Computed values

compound & space group & case & theory & remark & result \\
\hline
cubic BAs & F-43m & W on B's site, charge -1, W relaxed off the site, like an interstitial beside a vacancy, no free-carrier scattering & PBEsol (partly with r2SCAN force constants) + T-matrix and Boltzmann transport & the same calculation in r2SCAN missed its lab check on dopants that give free carriers; rough, as its electronic state depends on the k-points; sensitive to a small gap between the defect's levels & phonon thermal conductivity at room temperature and a defect density of 1 × 10¹⁷ cm⁻³ 1190 W/(m K); κL at room temperature with 1 × 10¹⁸ defects/cm³ 830 W/(m K); lattice thermal conductivity (LTC) with 1 × 10^19 defects/cm^3 at room temperature 254 W/(m K); lattice thermal conductivity κL (300 K, 1e20 defects/cm³) 65.1 W/(m K) \\
zinc-blende GaAs & F-43m & interstitial H, charge -1, no free-carrier scattering, 1e20 defects/cm³ & r2SCAN + T-matrix and Boltzmann transport & this method missed its lab check on dopants that give free carriers; the defect's scattering is probably a little low & lattice thermal conductivity at room temperature with a boundary scattering length of 20 nm 5.55 W/(m K); lattice thermal conductivity at room temperature with a boundary scattering length of 100 nm 10.2 W/(m K); lattice thermal conductivity at room temperature with a boundary scattering length of 1000 nm 16.5 W/(m K) \\